Formula; Space group; Functional; Formation enthalpy [eV atom⁻¹]
Nb4SiSb4; I4/m; DFT (LDA); -0.3
Ba2LuScH2O4; C2; DFT (r2SCAN); -2.7
Mo7N13; R3m, No. 160; r²SCAN+rVV10; -0.5
GaAlTe2; Cmc2_1, No. 36; r²SCAN+rVV10; -0.4
Sc15VFeRu8Pt7; R3m, No. 160; DFT (r2SCAN); -0.9
BaPbBi4NiTiSi12O36; P3, No. 143; DFT (r2SCAN); -2.6
Li2CdSnTe4; I-42m, No. 121; r²SCAN+rVV10; -0.6
TiSi2O6; C2, No. 5; r²SCAN+U; -3.1